r2SCAN+rVV10 run on α-Al2O3(0001) slab with a fluorinated surface holding 10.2 F per nm², ligand transfer F* + Hacac → acac* + HF, which hands acac to a top Al atom (originally bonded to 2 O and 2 F), 1.37 nm^2 surface supercell (remark: the starting site has a lower form) finished: Bader atomic charge of the reacting aluminum atom in the transition-state structure = 2.62 e, Bader atomic charge of the reacting fluorine atom in the transition-state structure = -0.80 e, Bader atomic charge of the reacting hydrogen atom in the transition-state structure = 0.67 e, Bader atomic charge of the reacting oxygen atom in the transition-state structure = -1.31 e